DFT results

Compound & Theory & Remark & Result \\
\hline
Sb substituting for In in free-standing monolayer InSe & r2SCAN+rVV10 & a lower bound, as the guest's own compounds aren't counted; not checked against measurements & ΔH$_{f}$(q = 0), In-rich, Sb referenced to its elemental solid 2.22 eV; ΔH$_{f}$(q = 0), Se-rich, Sb referenced to its elemental solid 1.02 eV \\
Y on Se's site in free-standing monolayer 2H-MoSe2 & rev-vdW-DF2 & not checked against measurements & formation energy when neutral (from hcp Y and solid Se) 1.38 eV \\
Ge substituting for S in free-standing monolayer 2H-WS$_{2}$ & r2SCAN+rVV10 & not checked against measurements & formation energy when neutral (from diamond-structure Ge and α-S) 3.80 eV \\
P substituting for Te in free-standing monolayer 2H-WTe$_{2}$ & r2SCAN+rVV10 & not checked against measurements & formation energy when neutral (from black P and solid Te) 0.46 eV \\